Computed values

According to RPBE + transition-state theory with r2SCAN vibrations, titanium trialuminide (I4/mmm, No. 139) (D0_22 structure, 0.2 at.% excess Al) (remark: the same calculation in r2SCAN missed its lab check on diffusion in compounds; a lower path may exist) has an activation energy for net-transport (non-tracer) diffusion of Ti along the c axis at 300 °C of 4.33 eV, a lg D of Ti parallel to c at 100 °C, mass-transport diffusivity rather than tracer diffusivity, D in cm² s⁻¹ of -59.4, a lg D of Ti parallel to c at 300 °C, mass-transport diffusivity rather than tracer diffusivity, D in cm² s⁻¹ of -39.2 and a lg D of Ti parallel to c at 400 °C, mass-transport diffusivity rather than tracer diffusivity, D in cm² s⁻¹ of -33.5.
At the PBEsol + transition-state theory with r2SCAN vibrations level, titanium monosilicide (Pnma, No. 62) (stoichiometric composition) (remark: the same calculation in r2SCAN missed its lab check on diffusion in compounds; leaves out a mechanism that could be faster; a lower path may exist) shows an Arrhenius activation energy of the a-axis net-transport diffusion coefficient (not the tracer one) of Ti at 300 °C of 5.73 eV, a log10 D_Ti (cm²/s) at 100 °C, ∥ a, net transport, not tracer of -76.1, a log10 D_Ti (cm²/s) at 300 °C, ∥ a, net transport, not tracer of -49.1 and a log10 D_Ti (cm²/s) at 400 °C, ∥ a, net transport, not tracer of -41.6.
According to r2SCAN + transition-state theory with r2SCAN vibrations, titanium disilicide (Fddd, No. 70) (0.2 at.% Si-rich, lattice parameters ordered a < b < c) (remark: this method missed its lab check on diffusion in compounds; leaves out a mechanism that could be faster; a lower path may exist) has an activation energy for net-transport (non-tracer) diffusion of Ti along the c axis at 300 °C of 4.30 eV, a lg D of Ti parallel to c at 100 °C, mass-transport diffusivity rather than tracer diffusivity, D in cm² s⁻¹ of -60.0, a lg D of Ti parallel to c at 300 °C, mass-transport diffusivity rather than tracer diffusivity, D in cm² s⁻¹ of -39.8, a lg D of Ti parallel to c at 400 °C, mass-transport diffusivity rather than tracer diffusivity, D in cm² s⁻¹ of -34.2, a D0 of Ti for net transport (not tracer), ∥ c of 0.01 cm²/s and a Va of D_Ti parallel to the c-axis (net-transport diffusivity, not tracer) of 1.31 atomic volumes.
According to r2SCAN + transition-state theory with r2SCAN vibrations, Al2Ti intermetallic (Cmmm, No. 65) (Al-rich by 0.2 at.%, lattice parameter a smaller than b) (remark: this method missed its lab check on diffusion in compounds; uses lower magnetic states in which it wasn't relaxed; a lower path may exist) has an Arrhenius activation energy of the a-axis net-transport diffusion coefficient (not the tracer one) of Ti at 300 °C of 2.86 eV, a log10 D_Ti (cm²/s) at 100 °C, ∥ a, net transport, not tracer of -42.0, a log10 D_Ti (cm²/s) at 300 °C, ∥ a, net transport, not tracer of -28.7, a log10 D_Ti (cm²/s) at 400 °C, ∥ a, net transport, not tracer of -24.9, a frequency factor D0 for net Ti transport along a (not the tracer value) of 0.0003 cm²/s and an activation volume ΔV* of the net-transport diffusion coefficient of Ti along a (not the tracer coefficient) of 1.05 atomic volumes.
According to RPBE + transition-state theory with r2SCAN vibrations, pentatitanium trisilicide (P63/mcm, No. 193) (Ti excess of 0.2 at.%) (remark: the same calculation in r2SCAN missed its lab check on diffusion in compounds; a lower path may exist) has an Ea of Ti net-transport diffusivity (not tracer) at 300 °C, ⊥ c of 4.00 eV, a log10 of the mass-transport (not tracer) diffusion coefficient of Ti in cm²/s at 100 °C in the basal plane of -57.4, a log10 of the mass-transport (not tracer) diffusion coefficient of Ti in cm²/s at 300 °C in the basal plane of -38.6 and a log10 of the mass-transport (not tracer) diffusion coefficient of Ti in cm²/s at 400 °C in the basal plane of -33.3.